We ran r²SCAN on interstitial Na in YTa3N6 in P21/m (remark: may include the filling of a band, with the framework broken) and found that its binding energy of one added Na atom is -2.79 eV.
We ran r2SCAN+rVV10 on interstitial Na in Mg2TeSe in R3m (remark: may include the filling of a band) and found that its binding energy of one added Na atom is -1.00 eV and its voltage for one added Na atom is -1.00 V.
We ran r²SCAN on interstitial Na in Lu2Ru2O7 in Fd-3m (remark: may include the filling of a band) and found that its binding energy of one added Na atom is -0.84 eV and its voltage for one added Na atom is -0.84 V.
We ran r²SCAN on a Na_i center in ScWN3 in No. 161 (remark: may include the filling of a band) and found that its binding energy of one added Na atom is -2.04 eV and its voltage for one added Na atom is -2.04 V.
We ran r²SCAN on a Na_i center in Sr4Bi6O19 in No. 197 (remark: may include the filling of a band) and found that its binding energy of one added Na atom is 2.62 eV and its voltage for one added Na atom is 2.62 V.
We ran r2SCAN+rVV10 on a Na_i center in Mg3CdTe4 in No. 115 (remark: may include the filling of a band) and found that its binding energy of one added Na atom is -0.79 eV and its voltage for one added Na atom is -0.79 V.
We ran r2SCAN+rVV10 on interstitial Na in CdZnTe2 in P-4m2 and found that its binding energy of one added Na atom is -0.49 eV, its voltage for one added Na atom is -0.49 V, its volume that one added Na atom takes up is 25.4 Å³ and its change of the cell's net moment with one Na atom added is 0.00 μB.
We ran r²SCAN on a Na_i center in HfNb5C4 in No. 12 and found that its binding energy of one added Na atom is -5.24 eV, its voltage for one added Na atom is -5.24 V, its volume that one added Na atom takes up is 12.6 Å³ and its change of the cell's net moment with one Na atom added is 0.00 μB.